Within HSE06, LaRhNiAl2 (P4/nmm) is found to have a calculated energy band gap of 0.00 eV.
Within GLLB-SC, Zn₃SSe₂ (Cc, No. 9) is found to have a calculated energy band gap of 2.57 eV.